CsHgAs (P4/nmm) was studied in r2SCAN+rVV10, where its volume per atom equals 31.5 Å³ per atom. Ti6GeSb (Pm-3) was studied in DFT (r2SCAN), where its volume per atom equals 17.1 Å³ per atom. C6N4Cl4 (C2/m) was studied in r2SCAN+D4, where its volume per atom equals 16.1 Å³ per atom. UAu2Si (Cmcm) was studied in DFT (r2SCAN), where its volume per atom equals 20.5 Å³ per atom.